First-principles data

When NiAgAl2 [R3m] is calculated with DFT (LDA) (remark: doubtful), the density of states within about 0.2 eV of the Fermi energy is 0.447 states/eV per atom.
We ran DFT-PBE on Mn3Co3Ga2 [#166] (+2.4% biaxial strain in the (0001) plane, other dimensions held) (remark: doubtful) and found that its density of states within about 0.2 eV of the Fermi energy is 0.632 states/eV per atom, its spin polarization ratio near the Fermi energy is 9.69 %, its maximum site-projected spin moment is 3.217 Bohr magnetons, its strain-induced change in total energy is 15.27 meV atom⁻¹ and its average of the two in-plane principal stresses (tension taken as positive) is 7.973 GPa.